Computed values

| Formula | System | Functional | Remark | Result |
|---|---|---|---|---|
| α-AlF3(01-12) carrying one AlF3 adspecies | ligand transfer F* + SiCl3(CH3) → Cl* + SiFCl2(CH3), which hands Cl to the added Al atom (originally bonded to 5 F), 1.92 nm² cell | transition-state theory on HSE06-D3(BJ)//r²SCAN+rVV10 | r2SCAN+rVV10 missed its lab check on barriers; a lower path may exist; the barrier may be largely the molecule's release from another site | log10 of the reaction rate per free site (s⁻¹) from the gas at 1 Torr and 150 °C -10.5; log10 of the reaction rate per free site (s⁻¹) from the gas at 1 Torr and 250 °C -8.4; log10 of the reaction rate per free site (s⁻¹) from the gas at 1 Torr and 350 °C -7.0; log10(k/s⁻¹) from the adsorbed state at 150 °C -6.7; log10(k/s⁻¹) from the adsorbed state at 250 °C -3.1; log10(k/s⁻¹) from the adsorbed state at 350 °C -0.7 |
| reaction GeH(GeH3)2-GeH3 + H2O (Ge-Ge cleavage, aqueous, Ge cluster model) | 3 further explicit waters, in pure water, direct path with no adduct | PBE0-D3(BJ)/SMD//B3LYP-D4 | this method missed its lab check; no saddle was found, so a constrained structure stands in for it | relative Gibbs free energy of transition state 1 at 25 °C (Ge–O bond making, Ge–Ge bond breaking and H transfer, separated reactants = 0) 179.8 kJ mol⁻¹ |